DFT results

r2SCAN-D4/SMD//B3LYP-D4 with 12 explicit outer waters predicts that the aqueous half-reaction [TiO(OH)3]⁻ + 2 H2O + H⁺ + e⁻ ⇌ [Ti(OH)4(H2O)2]⁻ (remark: the method's mean absolute error on like measurements is 0.30 V) has a standard reduction potential vs SHE of -1.00 V.

ωB97M-V/SMD//B3LYP-D4 with 12 explicit outer waters gives the aqueous half-reaction [Ru(OH)4(H2O)2] + e⁻ ⇌ [Ru(OH)4(H2O)2]⁻ (remark: the method's mean absolute error on like measurements is 0.19 V) a standard reduction potential vs SHE of 0.35 V.

ωB97M-V/C-PCM//B3LYP-D4 with no outer waters gives the aqueous half-reaction [Sn(OH)3(H2O)3]⁺ + 2 H⁺ + 2 e⁻ ⇌ [Sn(OH)(H2O)3]⁺ + 2 H2O (remark: the same calculation in ωB97M-V/SMD missed its lab check) a standard reduction potential vs SHE of 0.39 V.

PBE0-D3(BJ)/SMD//B3LYP-D4 with 12 explicit outer waters gives the aqueous half-reaction [MoF(OH)4(H2O)]⁻ + H⁺ + e⁻ ⇌ [MoF(OH)3(H2O)2]⁻ (remark: the method's mean absolute error on like measurements is 0.19 V) a standard reduction potential vs SHE of -0.04 V.

ωB97M-V/C-PCM//B3LYP-D4 with no outer waters and a literature proton hydration energy gives the aqueous half-reaction [Cu(C3H6NO3)(H2O)4]⁺ + e⁻ ⇌ [Cu(C3H6NO3)(H2O)2] + 2 H2O (ligand, in any protonation state: L-serinate) (remark: the same calculation in ωB97M-V/SMD missed its lab check; a structure keeps a stray imaginary mode) a standard reduction potential vs SHE of 0.23 V.

r2SCAN-D4/SMD//B3LYP-D4 with no outer waters and a literature proton hydration energy predicts that the aqueous half-reaction [Co(H2O2)(O2)(H2O)4]⁺ + e⁻ ⇌ [Co(HO2)2(H2O)3] + H2O (ligand, in any protonation state: peroxide) (remark: the same calculation in ωB97M-V/SMD missed its lab check; the method's mean absolute error on like measurements is 0.26 V; a ligand is largely a radical, so the oxidation state is only formal) has a standard reduction potential vs SHE of 0.50 V.

PBE0-D3(BJ)/SMD//B3LYP-D4 with 12 explicit outer waters predicts that the aqueous half-reaction [Cu(C3H4N2)(H2O)4]²⁺ + e⁻ ⇌ [Cu(C3H4N2)(H2O)2]⁺ + 2 H2O (ligand, in any protonation state: imidazole) (remark: the method's mean absolute error on like measurements is 0.19 V; a structure keeps a stray imaginary mode) has a standard reduction potential vs SHE of 0.29 V.

ωB97M-V/SMD//B3LYP-D4 with 12 explicit outer waters predicts that the aqueous half-reaction [RuF(H2O)5]²⁺ + e⁻ ⇌ [RuF(H2O)5]⁺ (remark: the method's mean absolute error on like measurements is 0.19 V) has a standard reduction potential vs SHE of 0.15 V.